First-principles data

crystal, symmetry, system, method, remark, result
CrB-type ZrAl, No. 63, -, LAK, not checked against measurements, G/A (ballistic) across (001) 0.407 ×10¹⁵ S/m²; G/A (ballistic) across (100) 0.813 ×10¹⁵ S/m²; G/A (ballistic) across (010) 0.398 ×10¹⁵ S/m²; G/A (ballistic) across (110) 0.789 ×10¹⁵ S/m²; G/A (ballistic) across (101) 0.712 ×10¹⁵ S/m²; G/A (ballistic) across (011) 0.407 ×10¹⁵ S/m²
CaAu5, F-43m, r2SCAN structure, LAK, -, G/A (ballistic) across (001) 0.371 ×10¹⁵ S/m²; G/A (ballistic) across (110) 0.374 ×10¹⁵ S/m²; G/A (ballistic) across (111) 0.376 ×10¹⁵ S/m²
khatyrkite (copper dialuminide), -, -, PBEsol, not checked against measurements, G/A (ballistic) across (001) 1.14 ×10¹⁵ S/m²; G/A (ballistic) across (100) 0.964 ×10¹⁵ S/m²; G/A (ballistic) across (110) 0.921 ×10¹⁵ S/m²; G/A (ballistic) across (101) 1.02 ×10¹⁵ S/m²; G/A (ballistic) across (111) 1.01 ×10¹⁵ S/m²; orientation-averaged ballistic conductance per unit area 0.995 ×10¹⁵ S/m²
orthorhombic HfPdSi, No. 62, "r2SCAN structure, axes b < a < c", LAK, "its Fermi surface is small, so slight doping could change this greatly", G/A (ballistic) across (001) 0.0366 ×10¹⁵ S/m²; G/A (ballistic) across (100) 0.0413 ×10¹⁵ S/m²; G/A (ballistic) across (010) 0.0529 ×10¹⁵ S/m²; G/A (ballistic) across (110) 0.0516 ×10¹⁵ S/m²; G/A (ballistic) across (101) 0.0388 ×10¹⁵ S/m²; G/A (ballistic) across (011) 0.0501 ×10¹⁵ S/m²